Relaxed structures from a DFT study of Re on W's site at the 1/2⟨111⟩ edge dislocation in W (Im-3m)

They can include metastable forms and reference structures, such as a clean host or a free molecule. Learned potentials proposed many of the starting structures, and made any amorphous part.

The defect in the dipole's cell (ReW608), relaxed in PBEsol with the first 430 atoms held:
609
Lattice="39.8148 0 0 0.4843 31.2347 -2.5757 0 0 7.7272" pbc="T T T"
W 19.298 15.622 -1.289
W 0.711 15.689 -1.291
W 3.355 15.82 -1.294
W 16.659 15.759 -1.286
W 6.01 15.929 -1.294
W 14.012 15.882 -1.284
W 8.679 15.984 -1.291
W 11.351 15.967 -1.287
W 0.592 20.234 -1.29
W 19.429 20.182 -1.291
W 3.272 20.339 -1.292
W 16.762 20.297 -1.286
W 5.967 20.417 -1.292
W 11.377 20.444 -1.288
W 14.076 20.389 -1.286
W 8.672 20.455 -1.29
W 3.152 24.807 -1.289
W 16.925 24.777 -1.291
W 5.909 24.88 -1.291
W 8.663 24.918 -1.29
W 11.415 24.911 -1.289
W 14.168 24.861 -1.289
W 40.011 29.091 -1.287
W 3.028 29.21 -1.289
W 17.08 29.177 -1.29
W 5.849 29.31 -1.29
W 14.257 29.289 -1.29
W 8.653 29.368 -1.291
W 11.45 29.361 -1.29
W 5.374 9.097 -0.057
W 7.901 9.272 -0.063
W 0.574 0.068 -0.001
W 17.627 0.074 -0.002
W 3.426 0.197 -0.001
W 14.772 0.211 -0.003
W 6.273 0.311 -0.003
W 11.928 0.324 0
W 9.102 0.365 -0.002
W 26.237 4.12 -0.001
W 29.012 4.095 0
W 31.789 4.123 0.001
W 23.455 4.192 0
W 34.573 4.195 0
W 20.657 4.295 0.002
W 37.372 4.295 -0.003
W 0.37 4.408 -0.006
W 17.84 4.415 0.005
W 3.21 4.536 -0.01
W 14.991 4.553 0.006
W 6.105 4.687 -0.01
W 12.079 4.715 -0.001
W 9.093 4.819 0
W 23.569 8.638 -0.002
W 26.292 8.576 -0.002
W 29.019 8.553 -0.001
W 31.748 8.574 0.001
W 34.474 8.634 0.002
W 20.855 8.729 0.001
W 37.193 8.722 -0.002
W 18.154 8.838 0.008
W 39.901 8.827 -0.008
W 2.76 8.949 -0.023
W 15.489 8.968 0.026
W 10.375 9.293 0.041
W 29.024 13.022 -0.001
W 31.713 13.048 0.002
W 23.664 13.137 -0.005
W 26.338 13.055 -0.004
W 34.39 13.124 0.003
W 37.052 13.234 0.002
W 21.007 13.252 -0.003
W 18.364 13.384 -0.001
W 39.701 13.363 0
W 2.523 13.502 -0.004
W 15.731 13.528 0.002
W 5.157 13.643 -0.005
W 7.801 13.742 -0.004
W 13.098 13.666 0.002
W 10.452 13.753 0
W 18.472 17.949 0.001
W 39.592 17.923 -0.003
W 2.43 18.047 -0.005
W 5.097 18.148 -0.005
W 15.82 18.071 0.002
W 7.779 18.21 -0.003
W 10.468 18.217 0
W 13.151 18.166 0.002
W 18.644 22.481 -0.005
W 2.308 22.552 -0.002
W 5.031 22.632 -0.004
W 15.933 22.578 -0.001
W 7.758 22.681 -0.003
W 10.486 22.687 -0.001
W 13.212 22.651 0
W 18.875 26.91 -0.005
W 2.158 26.983 0
W 16.072 27.02 -0.002
W 4.952 27.076 -0.002
W 7.733 27.134 -0.003
W 10.508 27.145 -0.002
W 13.285 27.104 -0.001
W 38.972 31.217 -0.001
W 12.895 9.13 0.063
W 7.845 6.914 1.249
W 22.458 2.027 1.288
W 36.509 2.071 1.286
W 19.623 2.152 1.289
W 39.346 2.193 1.285
W 2.385 2.325 1.284
W 16.77 2.29 1.288
W 13.895 2.44 1.286
W 5.261 2.468 1.286
W 8.141 2.579 1.282
W 11.014 2.568 1.288
W 28.098 6.325 1.287
W 30.85 6.332 1.288
W 22.591 6.436 1.289
W 25.346 6.362 1.287
W 33.605 6.383 1.288
W 19.829 6.534 1.292
W 36.365 6.465 1.286
W 17.058 6.646 1.3
W 39.13 6.564 1.281
W 2.091 6.674 1.271
W 4.908 6.789 1.259
W 14.248 6.765 1.31
W 11.331 6.902 1.325
W 25.418 10.831 1.284
W 28.12 10.79 1.286
W 30.826 10.796 1.288
W 33.528 10.847 1.29
W 22.728 10.913 1.284
W 36.219 10.936 1.29
W 20.054 11.022 1.287
W 38.894 11.047 1.287
W 17.401 11.149 1.293
W 1.731 11.175 1.279
W 4.355 11.326 1.27
W 14.775 11.3 1.302
W 6.958 11.479 1.267
W 9.565 11.543 1.288
W 12.173 11.461 1.306
W 22.818 15.442 1.283
W 36.124 15.464 1.291
W 20.178 15.576 1.285
W 38.766 15.598 1.287
W 1.592 15.734 1.284
W 17.539 15.714 1.289
W 14.896 15.844 1.292
W 4.239 15.86 1.281
W 12.24 15.945 1.29
W 6.899 15.955 1.283
W 9.57 15.986 1.287
W 1.483 20.271 1.284
W 17.653 20.261 1.288
W 4.169 20.369 1.283
W 6.868 20.435 1.285
W 12.278 20.431 1.289
W 14.973 20.361 1.29
W 9.574 20.457 1.287
W 1.309 24.746 1.289
W 17.845 24.745 1.283
W 4.072 24.835 1.286
W 15.086 24.836 1.286
W 6.828 24.898 1.285
W 9.58 24.921 1.286
W 12.332 24.899 1.287
W 1.141 29.131 1.288
W 18.025 29.135 1.285
W 3.97 29.246 1.286
W 6.786 29.336 1.285
W 12.383 29.343 1.285
W 15.196 29.255 1.286
W 9.586 29.374 1.285
W 3.644 8.994 2.544
W 6.228 9.16 2.504
W 8.746 9.3 2.54
W 18.579 0.028 2.575
W 1.525 0.112 2.575
W 4.377 0.238 2.574
W 15.724 0.166 2.573
W 7.218 0.338 2.571
W 12.874 0.291 2.574
W 10.042 0.362 2.574
W 27.163 4.106 2.575
W 29.937 4.099 2.576
W 32.716 4.143 2.576
W 24.384 4.164 2.575
W 35.505 4.226 2.575
W 21.591 4.258 2.577
W 38.308 4.331 2.572
W 1.313 4.449 2.568
W 18.781 4.373 2.579
W 15.946 4.505 2.583
W 4.167 4.583 2.566
W 7.089 4.737 2.574
W 13.058 4.661 2.581
W 10.076 4.81 2.566
W 24.476 8.614 2.573
W 27.2 8.563 2.574
W 29.928 8.555 2.576
W 32.656 8.59 2.577
W 21.758 8.696 2.575
W 35.381 8.661 2.577
W 19.052 8.8 2.581
W 38.098 8.755 2.572
W 0.982 8.865 2.564
W 16.375 8.921 2.593
W 13.754 9.07 2.625
W 11.222 9.255 2.642
W 27.232 13.038 2.573
W 29.921 13.024 2.576
W 24.554 13.105 2.571
W 32.607 13.068 2.578
W 21.891 13.211 2.572
W 35.28 13.158 2.579
W 19.244 13.339 2.574
W 37.936 13.276 2.577
W 0.766 13.408 2.574
W 16.608 13.479 2.577
W 3.401 13.55 2.571
W 13.976 13.623 2.578
W 6.037 13.683 2.571
W 11.336 13.732 2.577
W 8.685 13.758 2.573
W 19.353 17.905 2.576
W 0.66 17.966 2.572
W 16.705 18.033 2.577
W 3.317 18.084 2.57
W 14.043 18.138 2.578
W 5.99 18.174 2.571
W 8.675 18.219 2.573
W 11.364 18.205 2.576
W 16.838 22.548 2.574
W 3.215 22.581 2.572
W 14.12 22.63 2.576
W 5.939 22.653 2.572
W 8.667 22.688 2.573
W 11.395 22.68 2.575
W 3.09 27.016 2.574
W 17.005 26.986 2.572
W 5.88 27.1 2.573
W 8.658 27.144 2.573
W 11.433 27.137 2.574
W 14.212 27.08 2.574
W 20.015 31.216 2.575
W 3.022 6.712 3.841
W 5.87 6.835 3.829
W 5.223 11.382 3.842
W 7.826 11.514 3.846
W 20.57 2.109 3.864
W 37.454 2.111 3.861
W 0.48 2.236 3.86
W 17.724 2.243 3.864
W 3.342 2.372 3.86
W 14.856 2.39 3.862
W 6.223 2.512 3.862
W 11.973 2.532 3.86
W 9.099 2.584 3.859
W 26.263 6.345 3.862
W 29.015 6.322 3.863
W 31.768 6.345 3.864
W 23.51 6.408 3.863
W 34.524 6.407 3.863
W 20.75 6.499 3.866
W 37.286 6.497 3.86
W 0.238 6.599 3.854
W 17.984 6.607 3.872
W 15.193 6.724 3.884
W 8.96 6.919 3.85
W 12.319 6.864 3.899
W 26.318 10.813 3.861
W 29.022 10.786 3.862
W 31.728 10.808 3.864
W 23.624 10.882 3.859
W 34.427 10.874 3.866
W 20.943 10.983 3.861
W 37.113 10.971 3.865
W 18.283 11.105 3.866
W 39.78 11.088 3.86
W 2.609 11.222 3.852
W 15.648 11.246 3.874
W 13.041 11.413 3.883
W 10.437 11.53 3.874
W 21.058 15.53 3.86
W 37.005 15.508 3.865
W 39.646 15.643 3.862
W 18.419 15.668 3.863
W 2.473 15.778 3.858
W 15.778 15.802 3.867
W 5.124 15.897 3.857
W 13.127 15.916 3.867
W 7.788 15.974 3.86
W 10.46 15.981 3.864
W 18.542 20.222 3.863
W 2.377 20.306 3.859
W 15.868 20.331 3.865
W 5.068 20.395 3.859
W 7.77 20.447 3.861
W 13.178 20.412 3.865
W 10.476 20.453 3.863
W 2.231 24.778 3.863
W 16.005 24.808 3.861
W 4.99 24.859 3.861
W 7.746 24.911 3.861
W 10.498 24.919 3.862
W 13.25 24.882 3.862
W 18.971 29.092 3.86
W 2.086 29.171 3.863
W 16.137 29.217 3.861
W 4.91 29.28 3.861
W 13.319 29.319 3.861
W 7.72 29.356 3.861
W 10.518 29.371 3.861
W 16.676 0.12 5.149
W 5.325 0.277 5.149
W 13.822 0.253 5.149
W 8.161 0.356 5.148
W 36.438 4.259 5.149
W 39.246 4.369 5.146
W 2.259 4.491 5.142
W 5.133 4.634 5.141
W 11.078 4.768 5.137
W 25.384 8.593 5.149
W 39.001 8.79 5.146
W 1.873 8.905 5.135
W 4.513 9.043 5.108
W 7.064 9.223 5.073
W 28.128 13.027 5.149
W 25.445 13.078 5.147
W 22.777 13.173 5.147
W 20.125 13.295 5.148
W 1.645 13.455 5.149
W 4.278 13.598 5.146
W 6.918 13.717 5.147
W 38.711 17.879 5.149
W 1.544 18.008 5.147
W 4.206 18.118 5.146
W 6.884 18.195 5.147
W 17.742 22.515 5.148
W 4.122 22.608 5.147
W 6.848 22.669 5.148
W 17.939 26.949 5.147
W 6.806 27.119 5.148
W 9.583 27.148 5.149
W 15.141 27.052 5.149
W 39.438 0.025 5.15
W 2.475 0.155 5.151
W 10.984 0.347 5.151
W 25.311 4.14 5.151
W 28.088 4.098 5.151
W 30.863 4.108 5.152
W 22.524 4.224 5.152
W 33.644 4.167 5.151
W 19.72 4.334 5.154
W 16.896 4.459 5.158
W 14.028 4.606 5.156
W 8.095 4.783 5.159
W 28.11 8.556 5.15
W 30.838 8.562 5.152
W 33.565 8.611 5.153
W 22.663 8.666 5.15
W 36.287 8.69 5.151
W 19.952 8.763 5.154
W 17.263 8.878 5.163
W 14.616 9.017 5.187
W 12.057 9.2 5.225
W 9.556 9.3 5.156
W 30.817 13.033 5.152
W 33.499 13.094 5.154
W 36.167 13.195 5.154
W 38.819 13.319 5.152
W 17.486 13.431 5.151
W 14.854 13.577 5.154
W 12.218 13.703 5.154
W 9.568 13.762 5.15
W 20.233 17.86 5.15
W 17.589 17.992 5.153
W 14.932 18.106 5.154
W 9.572 18.221 5.15
W 12.259 18.189 5.153
W 1.403 22.52 5.151
W 15.027 22.606 5.151
W 9.577 22.69 5.15
W 12.304 22.668 5.151
W 1.223 26.947 5.152
W 4.022 27.047 5.15
W 12.358 27.123 5.15
W 20.968 31.17 5.151
W 35.567 2.032 6.438
W 21.515 2.067 6.44
W 18.675 2.197 6.44
W 38.399 2.151 6.436
W 1.431 2.28 6.436
W 15.814 2.339 6.439
W 4.301 2.42 6.437
W 12.933 2.49 6.436
W 7.182 2.55 6.436
W 10.057 2.582 6.439
W 27.181 6.332 6.438
W 29.933 6.325 6.439
W 24.428 6.383 6.439
W 32.686 6.362 6.44
W 35.444 6.435 6.438
W 21.671 6.467 6.441
W 38.208 6.53 6.435
W 1.163 6.636 6.426
W 18.907 6.569 6.446
W 3.961 6.749 6.413
W 6.849 6.882 6.393
W 27.219 10.799 6.437
W 29.924 10.788 6.439
W 32.629 10.825 6.441
W 21.835 10.947 6.436
W 24.52 10.855 6.435
W 35.324 10.903 6.442
W 38.005 11.008 6.439
W 0.849 11.131 6.433
W 19.167 11.063 6.44
W 16.523 11.196 6.447
W 3.483 11.273 6.424
W 6.089 11.435 6.417
W 8.694 11.537 6.429
W 21.938 15.485 6.435
W 37.886 15.553 6.44
W 16.128 6.685 6.456
W 13.293 6.811 6.466
W 10.273 6.922 6.451
W 13.906 11.357 6.457
W 11.304 11.501 6.455
W 27.299 19.75 -1.304
W 29.905 19.715 -1.277
W 32.509 19.807 -1.266
W 24.692 19.888 -1.309
W 22.075 20.048 -1.298
W 35.116 19.968 -1.274
W 37.748 20.111 -1.284
W 28.29 24.318 -1.304
W 25.298 24.433 -1.318
W 34.628 24.492 -1.261
W 22.467 24.559 -1.308
W 37.432 24.605 -1.276
W 0.387 24.712 -1.285
W 19.688 24.674 -1.297
W 28.538 28.658 -1.29
W 31.411 28.692 -1.289
W 25.662 28.753 -1.287
W 34.291 28.818 -1.288
W 22.782 28.904 -1.289
W 19.92 29.047 -1.291
W 37.162 28.961 -1.287
W 31.737 24.356 -1.24
W 26.54 22.042 -0.078
W 26.381 17.544 -0.004
W 29.029 17.487 0
W 31.679 17.528 0.004
W 34.318 17.643 0.003
W 23.744 17.668 -0.005
W 21.112 17.813 -0.002
W 36.952 17.786 0.001
W 29.041 21.985 0.002
W 23.98 22.227 -0.038
W 34.087 22.197 0.046
W 36.725 22.336 0.016
W 21.334 22.366 -0.014
W 39.411 22.452 0.004
W 27.515 26.475 0.011
W 30.492 26.452 -0.012
W 24.568 26.637 -0.007
W 33.456 26.604 0.009
W 36.333 26.749 0.008
W 21.698 26.785 -0.009
W 39.164 26.873 0.003
W 27.611 30.896 -0.002
W 30.433 30.885 0.001
W 24.773 30.991 0
W 33.269 30.963 0
W 21.919 31.123 0
W 36.118 31.085 -0.002
W 31.54 22.015 0.079
W 26.274 24.375 1.248
W 25.276 1.925 1.288
W 28.077 1.871 1.288
W 30.875 1.886 1.288
W 33.684 1.961 1.288
W 25.47 15.329 1.282
W 28.136 15.264 1.285
W 30.807 15.271 1.29
W 33.472 15.346 1.292
W 28.166 19.727 1.275
W 30.77 19.739 1.305
W 25.558 19.831 1.267
W 33.377 19.856 1.308
W 22.95 19.998 1.275
W 35.99 20.018 1.299
W 20.314 20.139 1.283
W 38.632 20.153 1.29
Re 29.626 24.36 1.286
W 32.708 24.399 1.323
W 23.402 24.519 1.265
W 35.572 24.53 1.309
W 20.611 24.637 1.277
W 38.357 24.643 1.296
W 26.624 28.71 1.29
W 29.494 28.653 1.289
W 32.368 28.727 1.285
W 23.738 28.855 1.286
W 35.251 28.867 1.289
W 20.87 29.001 1.285
W 38.114 29.005 1.289
W 27.38 21.988 2.508
W 24.847 22.174 2.525
W 27.262 17.515 2.572
W 29.912 17.49 2.576
W 24.622 17.622 2.571
W 32.559 17.561 2.579
W 35.196 17.69 2.579
W 21.99 17.765 2.573
W 37.831 17.833 2.575
W 29.867 21.984 2.596
W 34.959 22.246 2.608
W 22.223 22.323 2.556
W 19.545 22.444 2.569
W 37.616 22.377 2.587
W 0.499 22.487 2.577
W 28.52 26.416 2.575
W 31.497 26.503 2.572
W 25.536 26.584 2.565
W 22.649 26.739 2.566
W 34.42 26.653 2.581
W 37.281 26.792 2.582
W 19.814 26.871 2.57
W 40.102 26.911 2.578
W 28.553 30.88 2.575
W 31.377 30.903 2.577
W 25.72 30.952 2.575
W 34.217 31.002 2.575
W 22.871 31.078 2.576
W 37.069 31.129 2.574
W 32.384 22.067 2.653
W 26.427 19.786 3.843
W 23.823 19.946 3.848
W 27.251 24.337 3.819
W 24.347 24.48 3.837
W 21.537 24.598 3.848
W 26.212 1.9 3.864
W 29.01 1.869 3.864
W 31.809 1.905 3.864
W 23.399 1.99 3.864
W 34.625 1.995 3.863
W 26.358 15.301 3.859
W 29.027 15.259 3.863
W 31.697 15.289 3.867
W 23.701 15.401 3.858
W 34.357 15.382 3.868
W 29.034 19.707 3.86
W 31.637 19.766 3.883
W 34.244 19.912 3.882
W 21.196 20.095 3.856
W 36.867 20.066 3.871
W 39.518 20.194 3.863
W 30.749 24.326 3.893
W 33.682 24.45 3.891
W 36.503 24.568 3.881
W 18.767 24.71 3.857
W 39.28 24.678 3.869
W 27.58 28.676 3.862
W 30.451 28.66 3.865
W 24.7 28.803 3.862
W 33.33 28.77 3.862
W 36.206 28.914 3.864
W 21.824 28.954 3.861
W 39.063 29.048 3.865
W 28.146 17.496 5.149
W 25.501 17.581 5.148
W 22.867 17.717 5.147
W 28.227 21.954 5.107
W 25.705 22.116 5.087
W 23.108 22.277 5.123
W 20.443 22.405 5.141
W 29.497 26.418 5.147
W 26.514 26.527 5.147
W 23.603 26.691 5.142
W 20.755 26.829 5.144
W 26.667 30.918 5.149
W 35.167 31.043 5.15
W 38.02 31.172 5.15
W 30.796 17.503 5.154
W 33.439 17.6 5.154
W 36.074 17.738 5.154
W 30.7 21.971 5.212
W 33.226 22.143 5.212
W 35.837 22.292 5.175
W 38.511 22.415 5.158
W 32.482 26.549 5.159
W 35.381 26.703 5.16
W 38.224 26.834 5.156
W 29.493 30.876 5.151
W 32.322 30.928 5.152
W 23.823 31.033 5.152
W 27.145 1.882 6.44
W 29.942 1.874 6.44
W 32.746 1.932 6.439
W 24.339 1.955 6.439
W 27.246 15.279 6.436
W 29.917 15.261 6.44
W 32.585 15.315 6.443
W 24.585 15.363 6.434
W 35.241 15.422 6.443
